ordered InP₀.₁₂₅As₀.₃₇₅Sb₀.₅ (Pmm2), Cd_{In} (site 5 of 8), with 12.5% cadmium | r²SCAN (remark: doubtful: the k-mesh, or the interpolation on it, may be too coarse) | length of lattice vector c 25.14 Å | average distance from the dopant site to its 4 nearest neighbors 2.661 Å
ordered KIn₀.₅Ga₀.₅Te₂ (I4̄) | HSE (remark: doubtful: two programs disagree under PBEsol) | length of lattice vector c 9.920 Å
Hf₂O (Pnnm) | r²SCAN | length of lattice vector c 3.159 Å | theoretical density 13.55 g cm⁻³ | mean nearest-neighbour (NN) spacing 2.260 Å | mean nearest-neighbour (NN) distance of hafnium for a coordination number of 3 2.268 Å
PbBi₂CdO₆ (R3), P_{O} (site 1 of 2), 1 out of 24 | HSE | length of lattice vector c 15.53 Å | average distance from the dopant site to its 4 nearest neighbors 2.627 Å | atomic volume change ΔΩ/Ω_0 5.562 %